Relaxed structures from a DFT study of Ge on In's site at the In core of the perfect 60° dislocation in InP (F-43m)

They can include metastable forms and reference structures, such as a clean host or a free molecule. Learned potentials proposed many of the starting structures, and made any amorphous part.

The defect in the dipole's cell (GeIn287P288, charge +1), relaxed in r2SCAN:
576
Lattice="19.6787 -20.5315 -0.9592 23.5939 20.5315 0.4259 0 0 16.707" pbc="T T T"
P 23.937 -3.846 -0.061
In 19.051 -2.979 -0.067
In 26.346 -2.99 -0.057
P 16.71 -3.889 0.04
P 21.716 -7.255 0.125
P 29.091 -7.189 0.138
In 24.121 -6.408 0.092
P 31.575 -3.567 0.091
P 21.507 -17.534 0.213
In 23.97 -16.661 0.205
P 24.137 -14.093 0.224
In 26.584 -13.26 0.229
P 26.643 -10.671 0.192
In 21.783 -9.816 0.201
In 29.078 -9.806 0.217
In 16.904 -6.428 0.207
In 31.517 -6.23 0.193
P 11.42 -0.634 0.237
In 16.819 -16.677 0.271
P 16.954 -14.126 0.339
In 19.353 -13.239 0.264
P 19.382 -10.684 0.262
In 14.61 -9.868 0.398
P 14.545 -7.337 0.408
In 34.197 -2.907 0.41
P 12.222 -10.751 0.535
In 12.063 -3.086 0.454
In 9.829 -6.617 0.642
P 42.138 -0.469 0.588
In 37.488 0.423 0.617
P 35.013 -0.423 0.699
P 7.415 -7.34 0.767
P 9.803 -4.131 0.802
P 38.009 2.946 0.772
In 5.356 -2.938 0.932
In 35.865 7.266 0.889
Ge 33.425 4.071 0.973
P 33.442 6.402 1.001
P 6.036 -0.452 1.143
In 1.318 0.464 1.108
P 31.235 3.268 1.058
In 31.017 10.68 1.107
In 8.57 0.382 1.164
P 9.21 2.896 1.194
In 28.647 7.363 1.171
P 28.618 9.881 1.206
In 11.794 3.605 1.277
P 11.773 6.253 1.255
P 26.308 6.425 1.3
In 14.187 7.207 1.319
P 14.207 9.826 1.256
P 21.484 9.813 1.341
In 16.642 10.673 1.324
In 23.88 10.693 1.306
P 23.95 13.249 1.346
P 16.723 13.26 1.328
In 26.343 14.151 1.298
P 16.858 2.954 1.441
In 26.45 3.884 1.353
P 19.114 6.39 1.38
In 21.517 7.251 1.367
In 19.171 14.089 1.368
P 19.401 16.653 1.438
P 26.542 16.699 1.396
In 21.861 17.543 1.441
P 14.923 -0.559 1.466
P 24.116 2.96 1.464
In 19.264 3.824 1.469
In 17.263 0.402 1.63
P 22.166 -0.463 1.72
P 29.346 -0.38 1.699
In 24.527 0.427 1.707
P 20.285 -3.849 2.042
In 22.665 -2.989 2.001
In 31.445 0.889 2.011
P 27.692 -3.785 2.068
In 15.502 -3.007 2.109
In 30.131 -2.878 2.117
P 25.382 -7.237 2.191
In 20.491 -6.4 2.206
In 27.804 -6.372 2.208
In 20.352 -16.66 2.309
P 20.524 -14.102 2.347
In 22.944 -13.232 2.313
P 22.995 -10.665 2.29
P 30.277 -10.725 2.318
In 25.418 -9.815 2.273
P 18.112 -7.274 2.296
P 32.73 -7.161 2.305
P 17.926 -17.571 2.355
In 15.822 -13.225 2.438
In 18.194 -9.819 2.353
P 15.808 -10.693 2.475
In 13.365 -6.484 2.51
In 35.2 -6.388 2.455
P 13.223 -3.965 2.519
P 35.389 -3.804 2.509
In 11.054 -9.913 2.642
In 37.911 -2.999 2.571
P 11.017 -7.41 2.71
P 38.566 -0.491 2.705
In 41.02 0.429 2.682
In 34.06 0.702 2.796
In 36.944 3.948 2.836
In 6.287 -6.447 2.874
In 8.774 -3.178 2.918
P 34.495 3.241 2.873
P 6.373 -3.914 3.002
P 37.022 6.46 2.97
In 32.257 7.336 3.112
P 2.442 -0.43 3.194
In 4.914 0.459 3.226
In 29.941 4.072 3.18
P 29.859 6.567 3.246
P 32.233 9.848 3.159
P 9.521 -0.736 3.284
P 5.473 2.99 3.252
In 7.986 3.794 3.278
P 8.103 6.38 3.282
In 10.568 7.183 3.331
In 13.003 10.742 3.33
In 27.441 10.729 3.31
In 13.558 0.256 3.429
P 13.138 2.839 3.388
P 27.678 3.016 3.429
P 15.451 6.37 3.424
In 25.109 7.284 3.394
P 17.86 9.813 3.419
P 25.066 9.832 3.388
In 20.28 10.666 3.431
P 27.481 13.263 3.374
In 22.779 14.111 3.444
In 15.554 3.781 3.498
In 22.898 3.842 3.541
P 22.735 6.396 3.458
In 17.872 7.235 3.459
P 20.362 13.232 3.454
P 23.007 16.668 3.523
In 25.429 17.588 3.496
P 20.521 2.968 3.576
P 18.545 -0.457 3.761
P 25.77 -0.466 3.828
In 20.916 0.425 3.773
In 28.084 0.503 3.759
P 23.939 -3.845 4.114
In 19.055 -2.973 4.11
In 26.348 -2.987 4.121
P 16.714 -3.879 4.216
P 21.716 -7.255 4.3
P 29.093 -7.187 4.313
In 24.121 -6.407 4.268
P 31.577 -3.559 4.268
P 21.506 -17.535 4.392
In 16.778 -16.679 4.439
In 23.969 -16.661 4.383
P 24.137 -14.093 4.401
In 26.584 -13.259 4.405
In 19.348 -13.24 4.44
P 19.38 -10.685 4.437
P 26.644 -10.671 4.368
In 21.781 -9.816 4.376
In 29.079 -9.805 4.392
In 16.912 -6.415 4.385
In 31.518 -6.224 4.368
P 11.419 -0.636 4.409
P 16.948 -14.127 4.516
In 14.631 -9.842 4.578
P 14.555 -7.316 4.586
In 12.064 -3.087 4.629
In 34.195 -2.872 4.58
P 12.25 -10.707 4.715
In 9.83 -6.619 4.817
P 42.134 -0.467 4.767
In 37.472 0.438 4.794
P 7.418 -7.351 4.936
P 34.987 -0.371 4.862
P 37.949 2.967 4.926
P 9.804 -4.133 4.976
In 5.356 -2.938 5.11
In 33.428 4.082 5.104
In 35.87 7.315 5.077
P 31.099 3.152 5.232
P 33.452 6.577 5.185
P 6.034 -0.452 5.32
In 8.567 0.383 5.341
In 1.316 0.463 5.286
In 31.027 10.664 5.272
P 9.209 2.897 5.372
P 11.773 6.253 5.432
In 28.653 7.358 5.361
P 14.208 9.827 5.433
P 28.623 9.876 5.381
In 11.794 3.605 5.455
In 26.462 3.88 5.521
P 26.312 6.422 5.476
In 14.187 7.208 5.496
In 21.517 7.252 5.545
P 21.485 9.813 5.519
In 16.643 10.674 5.502
In 23.882 10.693 5.485
P 23.95 13.249 5.524
P 16.723 13.262 5.507
In 19.172 14.092 5.546
In 26.344 14.151 5.476
P 14.923 -0.555 5.643
P 16.859 2.956 5.618
P 24.122 2.961 5.636
In 19.265 3.826 5.646
P 19.115 6.391 5.557
P 19.399 16.656 5.617
P 26.542 16.699 5.574
In 21.859 17.544 5.619
In 17.264 0.405 5.806
P 22.166 -0.462 5.895
P 29.318 -0.426 5.885
In 24.528 0.427 5.882
P 20.286 -3.848 6.218
P 27.68 -3.807 6.245
In 22.667 -2.989 6.178
In 31.42 0.833 6.226
In 15.504 -3.003 6.286
In 30.118 -2.903 6.296
In 25.414 -9.821 6.449
P 25.376 -7.246 6.368
In 20.493 -6.399 6.382
In 27.797 -6.386 6.386
P 17.905 -17.566 6.521
In 20.336 -16.66 6.479
P 20.52 -14.103 6.523
In 22.94 -13.235 6.489
P 22.992 -10.669 6.466
P 30.277 -10.724 6.494
In 18.197 -9.819 6.531
P 18.114 -7.274 6.472
P 32.73 -7.157 6.48
In 15.815 -13.228 6.616
In 35.198 -6.375 6.627
P 15.813 -10.693 6.653
In 13.366 -6.475 6.688
P 13.224 -3.957 6.697
P 35.382 -3.786 6.679
In 37.906 -2.988 6.748
In 11.055 -9.904 6.82
P 11.02 -7.4 6.889
P 38.554 -0.479 6.88
In 41.011 0.433 6.859
In 6.291 -6.452 7.045
In 34.049 0.694 7.017
In 8.776 -3.178 7.094
In 36.946 3.93 7.055
P 37.02 6.452 7.145
P 6.376 -3.918 7.175
P 34.551 3.176 7.167
In 29.921 4.039 7.337
In 32.259 7.377 7.292
P 2.439 -0.43 7.373
In 4.912 0.457 7.405
P 5.47 2.989 7.431
P 29.874 6.546 7.422
P 32.225 9.884 7.355
P 9.524 -0.736 7.458
In 7.984 3.793 7.455
P 8.102 6.38 7.458
In 10.568 7.184 7.507
In 13.003 10.745 7.506
In 27.447 10.726 7.485
P 27.484 13.26 7.549
In 13.559 0.258 7.607
P 13.14 2.841 7.565
P 27.652 3.008 7.62
P 15.452 6.371 7.601
P 22.737 6.394 7.634
In 17.873 7.237 7.637
In 25.113 7.28 7.571
P 17.86 9.815 7.597
P 25.071 9.828 7.564
In 20.281 10.667 7.609
P 20.362 13.234 7.633
In 22.779 14.112 7.622
In 15.556 3.783 7.676
In 22.903 3.84 7.715
P 23.006 16.669 7.701
In 25.429 17.588 7.674
P 20.523 2.968 7.752
P 18.545 -0.457 7.937
In 20.916 0.424 7.948
In 28.072 0.495 7.934
P 25.759 -0.475 8.005
P 23.935 -3.85 8.292
In 19.055 -2.973 8.286
In 26.344 -2.994 8.298
In 24.12 -6.411 8.445
P 16.715 -3.879 8.393
P 31.573 -3.569 8.447
P 26.642 -10.674 8.545
P 21.715 -7.257 8.477
P 29.09 -7.192 8.491
In 31.515 -6.229 8.546
P 21.491 -17.533 8.567
In 16.796 -16.677 8.63
In 23.959 -16.662 8.559
P 24.133 -14.095 8.578
In 26.581 -13.262 8.582
In 19.348 -13.239 8.617
P 19.382 -10.684 8.615
In 21.782 -9.817 8.554
In 29.077 -9.808 8.57
In 16.913 -6.415 8.56
P 11.419 -0.63 8.591
P 16.951 -14.126 8.693
In 14.631 -9.841 8.752
P 14.556 -7.315 8.762
In 12.064 -3.082 8.808
In 34.193 -2.887 8.769
P 12.251 -10.708 8.89
P 42.126 -0.462 8.945
In 9.83 -6.614 8.996
In 37.465 0.439 8.979
P 7.416 -7.335 9.121
P 34.991 -0.404 9.065
P 37.986 2.96 9.132
P 9.805 -4.128 9.155
In 35.865 7.312 9.245
In 5.361 -2.945 9.286
In 33.447 4.068 9.306
P 31.098 3.169 9.411
P 33.449 6.57 9.357
P 6.038 -0.458 9.495
In 8.572 0.381 9.517
In 1.31 0.465 9.463
P 9.21 2.896 9.547
In 28.661 7.35 9.524
In 31.02 10.684 9.461
In 11.795 3.605 9.631
P 11.773 6.254 9.608
P 14.207 9.829 9.609
P 28.624 9.871 9.559
In 26.449 3.877 9.705
P 19.117 6.39 9.734
P 26.315 6.42 9.654
In 14.187 7.21 9.672
In 21.52 7.25 9.721
P 21.488 9.812 9.695
In 16.641 10.682 9.677
In 23.885 10.69 9.66
P 23.953 13.247 9.7
P 16.719 13.272 9.681
In 19.169 14.098 9.722
In 26.348 14.149 9.651
P 26.545 16.696 9.749
P 14.924 -0.555 9.82
P 16.863 2.957 9.796
P 24.112 2.957 9.818
In 19.271 3.825 9.825
P 19.394 16.663 9.793
In 21.856 17.548 9.795
In 17.265 0.405 9.983
P 22.161 -0.466 10.072
P 29.318 -0.427 10.056
In 24.522 0.423 10.058
P 20.284 -3.85 10.395
P 27.678 -3.809 10.422
In 22.664 -2.992 10.354
In 31.415 0.848 10.385
P 25.375 -7.248 10.545
In 15.504 -3.003 10.463
In 30.116 -2.904 10.472
P 22.991 -10.67 10.644
In 25.413 -9.823 10.627
P 18.113 -7.275 10.649
In 20.492 -6.401 10.56
In 27.796 -6.388 10.562
P 17.903 -17.567 10.72
In 20.335 -16.661 10.666
P 20.519 -14.104 10.701
In 22.939 -13.236 10.667
P 30.277 -10.726 10.671
In 18.196 -9.82 10.707
P 32.729 -7.16 10.658
In 15.813 -13.229 10.79
P 15.812 -10.694 10.828
In 35.197 -6.377 10.812
In 13.367 -6.476 10.864
P 13.224 -3.958 10.874
P 35.381 -3.79 10.872
In 37.904 -2.988 10.928
In 11.055 -9.903 10.992
In 41.004 0.433 11.041
P 11.02 -7.4 11.066
P 38.546 -0.477 11.067
In 6.292 -6.454 11.234
In 34.037 0.69 11.198
In 36.941 3.926 11.236
In 8.775 -3.179 11.273
P 37.019 6.45 11.316
P 6.375 -3.92 11.358
P 34.547 3.172 11.399
P 2.441 -0.431 11.544
In 29.916 4.046 11.503
In 32.259 7.378 11.454
P 32.225 9.885 11.535
P 9.522 -0.737 11.637
In 4.915 0.456 11.577
P 5.47 2.988 11.602
In 7.985 3.792 11.63
P 8.102 6.379 11.634
P 29.874 6.552 11.599
P 13.139 2.84 11.741
In 10.568 7.183 11.684
In 25.114 7.278 11.747
P 25.072 9.827 11.742
In 13.003 10.743 11.683
In 27.448 10.726 11.66
P 27.484 13.26 11.727
In 13.558 0.256 11.783
P 27.652 3.008 11.801
P 15.451 6.37 11.777
P 22.739 6.394 11.813
In 17.872 7.236 11.811
P 17.859 9.815 11.769
In 20.28 10.667 11.782
P 20.362 13.233 11.804
In 22.779 14.112 11.794
In 25.43 17.587 11.848
P 20.528 2.968 11.934
In 15.555 3.782 11.851
In 22.909 3.84 11.901
P 23.007 16.668 11.873
P 18.545 -0.457 12.115
In 20.916 0.424 12.126
In 28.068 0.494 12.1
P 25.756 -0.477 12.181
P 23.933 -3.851 12.469
In 19.055 -2.974 12.463
In 26.342 -2.996 12.473
In 24.118 -6.412 12.622
P 16.714 -3.88 12.57
P 31.574 -3.568 12.623
P 21.508 -17.536 12.74
In 23.97 -16.662 12.733
P 26.643 -10.673 12.722
In 21.779 -9.819 12.731
In 29.078 -9.808 12.746
P 21.713 -7.259 12.655
P 29.091 -7.192 12.668
In 16.913 -6.416 12.737
In 31.517 -6.229 12.723
In 16.771 -16.68 12.821
P 24.136 -14.094 12.754
In 26.583 -13.261 12.759
In 19.346 -13.242 12.795
P 19.378 -10.687 12.793
P 11.42 -0.634 12.768
P 16.946 -14.129 12.87
In 14.632 -9.842 12.926
P 14.556 -7.316 12.939
In 12.064 -3.086 12.985
In 34.192 -2.872 12.957
P 12.251 -10.707 13.063
P 42.136 -0.469 13.115
In 9.83 -6.618 13.173
In 37.451 0.439 13.165
P 7.419 -7.352 13.306
P 9.804 -4.132 13.333
P 34.967 -0.369 13.276
P 37.942 2.965 13.34
In 35.87 7.316 13.412
In 5.356 -2.939 13.462
In 33.428 4.083 13.511
P 33.452 6.579 13.529
In 1.317 0.463 13.637
P 31.09 3.173 13.586
P 6.036 -0.453 13.672
In 8.569 0.382 13.694
P 9.209 2.896 13.723
In 28.655 7.36 13.691
P 28.624 9.877 13.738
In 31.029 10.662 13.652
In 11.794 3.604 13.807
P 11.773 6.253 13.785
P 26.316 6.419 13.833
In 14.187 7.208 13.849
P 14.207 9.826 13.786
In 23.882 10.693 13.834
In 26.344 14.15 13.827
In 26.476 3.877 13.9
P 19.115 6.39 13.909
In 21.517 7.251 13.896
P 21.485 9.812 13.87
In 16.642 10.673 13.853
P 23.95 13.248 13.875
P 16.724 13.26 13.856
In 19.172 14.091 13.897
P 26.542 16.698 13.925
P 14.923 -0.559 13.997
P 16.859 2.954 13.972
P 24.133 2.962 14.005
In 19.265 3.824 14
P 19.4 16.655 13.966
In 21.86 17.543 13.97
P 29.309 -0.436 14.227
In 17.263 0.402 14.161
In 24.525 0.425 14.236
P 22.164 -0.464 14.25
In 22.665 -2.99 14.531
In 31.395 0.848 14.544
P 20.284 -3.851 14.572
P 27.677 -3.809 14.599
In 15.502 -3.007 14.64
In 30.116 -2.91 14.646
P 25.375 -7.247 14.722
In 20.491 -6.401 14.737
In 27.796 -6.388 14.738
In 20.353 -16.661 14.834
In 22.942 -13.235 14.843
P 22.992 -10.669 14.82
P 30.277 -10.725 14.848
In 25.414 -9.822 14.803
P 18.112 -7.276 14.826
P 32.73 -7.161 14.835
P 17.929 -17.574 14.88
P 20.523 -14.103 14.876
In 18.193 -9.821 14.886
In 15.82 -13.229 14.968
P 15.807 -10.696 15.006
In 13.365 -6.482 15.041
In 35.2 -6.39 14.982
P 35.391 -3.806 15.037
P 13.223 -3.964 15.051
In 37.912 -2.999 15.101
In 11.055 -9.911 15.168
P 11.017 -7.409 15.244
P 38.568 -0.492 15.227
In 41.021 0.427 15.211
In 6.287 -6.447 15.404
In 8.774 -3.178 15.449
In 33.989 0.707 15.424
P 6.373 -3.914 15.532
In 36.915 3.942 15.454
P 37.017 6.457 15.489
In 32.26 7.335 15.634
P 2.442 -0.43 15.722
P 34.461 3.242 15.706
In 29.958 4.074 15.684
P 32.236 9.845 15.731
P 9.522 -0.736 15.813
In 4.914 0.459 15.756
P 5.473 2.99 15.781
In 7.986 3.793 15.808
P 8.103 6.38 15.812
P 29.862 6.57 15.776
In 27.441 10.729 15.836
P 13.138 2.839 15.918
In 10.568 7.183 15.861
In 25.109 7.284 15.92
P 17.859 9.812 15.947
P 25.066 9.831 15.917
In 13.003 10.742 15.86
P 27.481 13.263 15.903
In 13.557 0.256 15.96
P 27.702 3.019 16.002
In 15.554 3.781 16.028
P 15.451 6.369 15.953
P 22.735 6.395 15.988
In 17.872 7.234 15.989
In 20.28 10.665 15.96
P 20.362 13.231 15.983
In 22.779 14.111 15.972
In 25.43 17.588 16.025
P 20.521 2.966 16.107
In 22.899 3.841 16.071
P 23.007 16.668 16.051
P 18.543 -0.461 16.292
In 20.915 0.422 16.303
In 28.075 0.497 16.279
P 25.764 -0.469 16.359
